Calculated properties

1. La4TeS3O4 in Cm, #8, ε_biax = +1% in the (100) plane, all other strains zero: DFT-PBE average nearest-neighbor distance ⟨d_NN⟩ 2.363 Å, smallest first-neighbour distance of sulfur 2.146 Å, distance from S to its farthest first-shell neighbor 2.451 Å
2. intermetallic TiMoCoAl in Pmmm, #47, ε_biax = +3% in the (010) plane, all other strains zero: DFT-PBE average nearest-neighbor distance ⟨d_NN⟩ 2.629 Å, smallest first-neighbour distance of cobalt 2.629 Å, distance from Co to its farthest first-shell neighbor 3.301 Å
3. bismuth ruthenium iron oxide (Bi2RuFeO6) in R3, #146, ε_biax = +3% in the (0001) plane, all other strains zero: DFT-PBEsol average nearest-neighbor distance ⟨d_NN⟩ 2.094 Å, smallest first-neighbour distance of ruthenium 2.052 Å, distance from Ru to its farthest first-shell neighbor 2.052 Å
4. TaSSe, sheet, +2% biaxial strain in its plane: DFT-PBE average nearest-neighbor distance ⟨d_NN⟩ 2.542 Å, vertical height h between the lowest and highest atoms 3.193 Å, smallest first-neighbour distance of tantalum 2.495 Å, distance from Ta to its farthest first-shell neighbor 2.636 Å
5. KBa4Sb3O in I4/mcm, #140, +2% axial strain along [001] at fixed cross-section: DFT-PBE average nearest-neighbor distance ⟨d_NN⟩ 2.902 Å, smallest first-neighbour distance of oxygen 2.581 Å, distance from O to its farthest first-shell neighbor 2.581 Å
6. tantalum niobium oxide (TaNbO5) in Cm, #8, [100], [010] shear strain component = +2.25%: DFT (r2SCAN) average nearest-neighbor distance ⟨d_NN⟩ 1.875 Å, smallest first-neighbour distance of tantalum 1.844 Å, distance from Ta to its farthest first-shell neighbor 2.175 Å
7. zirconium disulphide, isolated sheet, lattice fixed to that of TiS2: DFT-PBE average nearest-neighbor distance ⟨d_NN⟩ 2.520 Å, vertical height h between the lowest and highest atoms 3.147 Å, mean distance d_avg of the 6 nearest atoms from the Zr site 2.520 Å
8. Rb2Pt3S4 in Fmmm, on the lattice of Rb2Ni3S4: DFT (r2SCAN) average nearest-neighbor distance ⟨d_NN⟩ 2.561 Å, mean distance d_avg of the 4 nearest atoms from the Pt site 2.339 Å
9. FePTe3, isolated sheet, +4% in-plane uniaxial strain perpendicular to the shortest lattice vector: DFT (LDA) average nearest-neighbor distance ⟨d_NN⟩ 2.434 Å, vertical height h between the lowest and highest atoms 2.918 Å, smallest first-neighbour distance of phosphorus 2.150 Å, distance from P to its farthest first-shell neighbor 2.150 Å, in-plane transverse strain -1.363 %
10. SrCr2As2 in I4/mmm, +3.6% uniaxial strain along [001], other dimensions held: DFT-PBE average nearest-neighbor distance ⟨d_NN⟩ 2.672 Å, smallest first-neighbour distance of chromium 2.508 Å, distance from Cr to its farthest first-shell neighbor 2.776 Å
11. intermetallic Ru2NiCu in R3m, #160, lattice fixed to that of Co2NiCu: DFT-PBEsol average nearest-neighbor distance ⟨d_NN⟩ 2.409 Å, mean distance d_avg of the 12 nearest atoms from the Ru site 2.488 Å
12. Mo2S3Te, isolated sheet, under an in-plane biaxial strain of -3%: DFT (r2SCAN) average nearest-neighbor distance ⟨d_NN⟩ 2.433 Å, vertical height h between the lowest and highest atoms 4.082 Å, smallest first-neighbour distance of molybdenum 2.373 Å, distance from Mo to its farthest first-shell neighbor 2.705 Å
13. Cd2SnGeO6 in R3, #146, lattice fixed to that of Zn2SnGeO6: DFT-PBEsol average nearest-neighbor distance ⟨d_NN⟩ 1.919 Å, mean distance d_avg of the 3 nearest atoms from the Cd site 2.104 Å
14. caesium silver indium chloride double perovskite in Fm-3m, #225, +2% axial strain along [111] at fixed cross-section: DFT-PBEsol average nearest-neighbor distance ⟨d_NN⟩ 2.782 Å, smallest first-neighbour distance of silver 2.683 Å, distance from Ag to its farthest first-shell neighbor 2.683 Å
15. intermetallic Na2MgSn in P63/mmc, #194, ε_biax = +3% in the (0001) plane, all other strains zero: DFT-PBEsol average nearest-neighbor distance ⟨d_NN⟩ 3.134 Å, smallest first-neighbour distance of tin 2.985 Å, distance from Sn to its farthest first-shell neighbor 2.985 Å
16. TaWS3Se, isolated sheet, ΔL/L_0 = +2% along the in-plane direction orthogonal to a shortest lattice vector, other dimensions clamped: DFT-PBEsol average nearest-neighbor distance ⟨d_NN⟩ 2.444 Å, vertical height h between the lowest and highest atoms 3.243 Å, smallest first-neighbour distance of tungsten 2.416 Å, distance from W to its farthest first-shell neighbor 2.558 Å
17. ditantalum pentoxide in Cm, #8, [001], [010] shear strain component = +1.5%: DFT (LDA) average nearest-neighbor distance ⟨d_NN⟩ 1.932 Å, smallest first-neighbour distance of tantalum 1.856 Å, distance from Ta to its farthest first-shell neighbor 2.266 Å
18. 4H(b)-tantalum(IV) selenide, ε_biax = -3.6% in the (0001) plane, all other strains zero: PBE+D3(BJ) average nearest-neighbor distance ⟨d_NN⟩ 2.569 Å, smallest first-neighbour distance of tantalum 2.566 Å, distance from Ta to its farthest first-shell neighbor 2.572 Å
19. NbOBrI, isolated sheet: DFT-PBE (remark: doubtful) average nearest-neighbor distance ⟨d_NN⟩ 2.283 Å
20. plumbous oxide, isolated sheet, -3% in-plane uniaxial strain perpendicular to the shortest lattice vector: DFT-PBE average nearest-neighbor distance ⟨d_NN⟩ 2.334 Å, vertical height h between the lowest and highest atoms 2.391 Å, smallest first-neighbour distance of lead 2.334 Å, distance from Pb to its farthest first-shell neighbor 2.371 Å, in-plane transverse strain 3.045 %
21. SiGeN2O in Cc, #9, +2% axial strain along [100] at fixed cross-section: DFT-PBE average nearest-neighbor distance ⟨d_NN⟩ 1.713 Å, smallest first-neighbour distance of germanium 1.791 Å, distance from Ge to its farthest first-shell neighbor 1.853 Å
22. Bi2Te in P-3m1, on the lattice of Sb2Te: DFT (LDA) average nearest-neighbor distance ⟨d_NN⟩ 3.017 Å, average first-shell bond length around the Bi site 3.033 Å
23. tausonite (strontium titanium trioxide), ε_biax = -3% in the (111) plane, all other strains zero: DFT-PBEsol average nearest-neighbor distance ⟨d_NN⟩ 2.062 Å, smallest first-neighbour distance of strontium 2.672 Å, distance from Sr to its farthest first-shell neighbor 2.728 Å
24. rock-salt AgCl in Fm-3m, +3% biaxial strain in the (110) plane, other dimensions held: DFT-PBE average nearest-neighbor distance ⟨d_NN⟩ 2.845 Å, smallest first-neighbour distance of silver 2.845 Å, distance from Ag to its farthest first-shell neighbor 2.887 Å
25. HfMoS4, sheet, +1.5% biaxial strain in its plane: DFT-PBEsol average nearest-neighbor distance ⟨d_NN⟩ 2.447 Å, vertical height h between the lowest and highest atoms 3.127 Å, smallest first-neighbour distance of sulfur 2.420 Å, distance from S to its farthest first-shell neighbor 2.585 Å
26. lead zirconium titanium oxide (Pb3ZrTi2O9) in P4mm, #99, +1% axial strain along [001] at fixed cross-section: DFT (LDA) average nearest-neighbor distance ⟨d_NN⟩ 2.035 Å, smallest first-neighbour distance of oxygen 1.768 Å, distance from O to its farthest first-shell neighbor 2.211 Å
27. lead copper hafnium oxide (PbCuHfO4) in I4mm, #107, lattice fixed to that of BaCuHfO4: DFT-PBEsol average nearest-neighbor distance ⟨d_NN⟩ 2.085 Å, mean distance d_avg of the 8 nearest atoms from the Pb site 2.781 Å
28. Ni2GeSi in Pmm2, +2% uniaxial strain along [100], other dimensions held: DFT-PBE average nearest-neighbor distance ⟨d_NN⟩ 2.369 Å, smallest first-neighbour distance of silicon 2.339 Å, distance from Si to its farthest first-shell neighbor 2.794 Å
29. ruthenium silicide (RuSi2) in Fm-3m, #225, lattice fixed to that of CoSi2: DFT-PBE average nearest-neighbor distance ⟨d_NN⟩ 2.320 Å, mean distance d_avg of the 8 nearest atoms from the Ru site 2.320 Å
30. Pd4SiGe3 in I4mm, #107, -2.4% axial strain along [100] at fixed cross-section: DFT-PBE average nearest-neighbor distance ⟨d_NN⟩ 2.547 Å, smallest first-neighbour distance of palladium 2.492 Å, distance from Pd to its farthest first-shell neighbor 3.022 Å
31. indium aluminum arsenide (In3AlAs4) in Cm, #8, [001], [010] shear strain component = +1.5%: DFT (LDA) average nearest-neighbor distance ⟨d_NN⟩ 2.516 Å, smallest first-neighbour distance of arsenic 2.437 Å, distance from As to its farthest first-shell neighbor 2.628 Å
32. perovskite strontium tin oxide in Pnma, #62, +2% axial strain along [010] at fixed cross-section: DFT-PBE average nearest-neighbor distance ⟨d_NN⟩ 2.191 Å, smallest first-neighbour distance of strontium 2.538 Å, distance from Sr to its farthest first-shell neighbor 2.905 Å